Computed values

| compound | system | functional | remark | result |
|---|---|---|---|---|
| sinoite (disilicon dinitride oxide) | molybdenum at an interstitial site (Mo_i), atoms exchanged with reservoirs of the pure elements | HSE06 | a lower state may be missing; a hybrid suits this metal reservoir poorly; not checked against measurements | defect formation energy ΔH_D,q (q = -1, E_F = E_V) 10.61 eV; defect formation energy ΔH_D,q (q = -3, E_F = E_V) 21.71 eV; defect formation energy ΔH_D,q (q = -4, E_F = E_V) 28.30 eV |
| single water molecule introduced into a-In2O3 (remaining whole or reacting to form two -OH groups) | at a site beside a void where it rests at charge 0 as two hydroxyls, with O bonded to In at 2.16 Å, In at 2.29 Å, In at 2.31 Å, and O bonded to In at 2.12 Å, In at 2.24 Å, In at 2.63 Å, Fermi level at the conduction band minimum, against water vapour | r2SCAN | a learned potential made the glass; not checked against measurements, and a related check on crystals missed; without dispersion; one site in one model | defect formation energy E^f[X^q] for q = 0 -1.75 eV |
| surface-bound CH3Cl on silicon-terminated NiSi2(111) | - | RPBE//rev-vdW-DF2 | the same calculation in rev-vdW-DF2 missed its lab check | E_ads (negative if bound) 0.11 eV; formation energy referenced to gas-phase CH4, HCl and H2 1.04 eV |
| melt-quenched amorphous InGaZnO4 (quench rate 3 K/ps) | O atom (bonded to 3 Ga and 1 Zn at 1.93 to 2.29 Å), sample 4, generated by quenching, no defect introduced | HSE06 on r2SCAN geometries | such values missed their lab check; a learned potential made the glass; the sign means little, as η is near 1 | ¹⁷O QCC (C_Q) -2.82 MHz |
| second transition state in the aqueous cleavage of the Si-N bond of Si(OH)3-NH2 (a cluster model of silicon nitride) by HF with H3PO4 | 3 further explicit waters, etchant at 1 mol/L, its parts already together, associative path; at this point: Si-N breaks | ωB97M-V/SMD//B3LYP-D4 | - | Si-N Wiberg bond order (bond to the leaving group) 0.10; IAO charge on the central Si atom 1.98 e; IAO partial charge of the leaving nitrogen atom -0.85 e |
| SnS-type SnTe monolayer | with -4% biaxial strain applied, after relaxing an initially polar structure | r2SCAN+rVV10 | not checked against measurements; it has no polar well | a_armchair 4.421 Å; lattice constant along the zigzag (ZZ) axis 4.321 Å; vertical centre-to-centre distance between the highest and lowest atoms 3.20 Å; armchair-axis polar displacement δ of the metal atoms 0.001 Å; armchair-direction 2D stress (positive in tension) -2.78 N/m; stress along the zig-zag direction (2D, positive for tension) -3.34 N/m |
| AlN (aluminium nitride) | oxygen-oxygen pair (O_N–O_N), charge-state-specific ground-state geometry | HSE06 | not checked against measurements | (0/-2) charge transition level above the VBM at -1.5% hydrostatic volume change 5.496 eV; (0/-2) charge transition level above the VBM at +1.5% hydrostatic volume change 5.399 eV; ε(0/-2) − E_VBM at -2% biaxial (001) strain 5.744 eV; ε(0/-2) − E_VBM at +2% biaxial (001) strain 5.159 eV; CTL (0/-2) from the valence band edge at -1% strain, [100] uniaxial loading, most favourable orientation 5.541 eV; CTL (0/-2) from the valence band edge at +1% strain, [100] uniaxial loading, most favourable orientation 5.438 eV |
| amorphous multicomponent oxide with In, Ga and Zn cations in a mole ratio of 3:2:1 | O atom (bonded to 3 In and 1 Ga; 2.97 Å from the defect) at an O vacancy holding one H (charge +1; as H on metal; the missing O was bonded to 3 In and 1 Ga; nearest metals In at 1.9 Å, In at 2.2 Å, In at 2.6 Å, Ga at 2.7 Å and In at 3.8 Å) | LAK on r2SCAN geometries | such values missed their lab check; a learned potential made the glass | ¹⁷O QCC (C_Q) 3.12 MHz |